| crystal | space group | case | functional | remark | result | lab value |
|---|---|---|---|---|---|---|
| barium aluminum niobate (Ba2AlNbO6) | No. 225 | - | r2SCAN | - | enthalpy of formation -3.3 eV atom⁻¹ | - |
| Ba3 Lu2 O6 | No. 139 | - | r2SCAN | - | me* 1.13 m0 | - |
| potassium tantalate (KTaO3) | No. 148 | - | revTPSS | - | computed band-gap energy 4.7 eV | KTaO3 (cubic perovskite, Pm-3m): band gap = 3.57 eV (electroreflectance) |
| VTiCN | R3m | at 5 GPa | HISS | - | atomic volume 9 Å^3/atom | - |
| Hf2N2S | P-3m1 | +2.25% uniaxial strain along [0001] | PBEsol on HSE06 bands with spin–orbit coupling | - | electron mobility averaged over all directions at room temperature 142.1 cm2/V·s; μn (∥ stress, 300 K) 93.42 cm2/V·s; electron mobility μe at room temperature averaged over directions normal to the stress axis 166.5 cm2/V·s; isotropically averaged hole mobility (T = 300 K) 144.1 cm2/V·s; 300 K mobility of holes in the loading direction 187.0 cm2/V·s; 300 K mobility of holes averaged over directions perpendicular to the stress 122.6 cm2/V·s | - |
| Si4 Ti3 Zr1 | No. 8 | - | PET-MAD-S 1.6 (machine-learned potential) | - | transverse acoustic velocity vT in polycrystalline form 4.354 km/s; θD from the mean sound velocity 575.2 K | - |
| B2 Ir3 Sr1 | No. 191 | - | AM05+U | - | atomic volume 13 Å^3/atom | - |
| zinc-blende ZnS | F-43m | -3% biaxial strain in the (111) plane | r2SCAN | - | E(ε) − E(0) 19.21 meV/atom; average in-plane normal stress (+ tensile, − compressive) -5.306 GPa | - |
| Al2 In2 N3 P1 | No. 156 | - | rMS-RPBEl | - | atomic volume 15 Å^3/atom | - |
| In1 La7 | No. 225 | - | PBEsol | - | Poisson's ratio (Hill) 0.253; polycrystalline longitudinal elastic wave velocity vl 2.957 km/s; transverse acoustic velocity vT in polycrystalline form 1.701 km/s; θD from the mean sound velocity 177.8 K | - |
| AgCuMnSiTe4 | I-4 | - | PET-OMat-S (machine-learned potential) | - | K0 45 GPa | - |
| Mo3 Ta1 W2 | No. 35 | - | EAM (force field) | without LO-TO splitting | highest-frequency Γ mode without LO–TO splitting 268 cm⁻¹ | - |
| Cl6 Cs1 In1 Pb1 | No. 149 | -2.4% [11-20] uniaxial strain | PBEsol | - | atomic volume 36 Å^3/atom | - |
| Al1 Si2 Y2 | No. 71 | (001) biaxial strain, ε = +1% | r2SCAN | - | longest Si bond length in the first coordination shell 2.654 angstrom; εzz (z normal to the (001) plane) -0.557 % | - |
| In1 Ir1 Mg1 Zr1 | No. 216 | (001) biaxial strain, ε = -1.5% | PET-OMat-S (machine-learned potential) | - | E(ε) − E(0) 2.800 meV/atom; average in-plane normal stress (+ tensile, − compressive) -1.578 GPa | - |
| Al1 C1 Li1 | No. 216 | - | LDA | - | me* 0.27 m0 | - |